DFT results

* NH2NH adsorbed on Mo(321) precovered with 6.3 Br per nm², 1.11 nm² cell: rev-vdW-DF2 d_min(N–Mo), adsorbate N to surface Mo 2.12 Å, r(N–H) within the adsorbate 1.03 Å, r(N–N) within the adsorbate 1.45 Å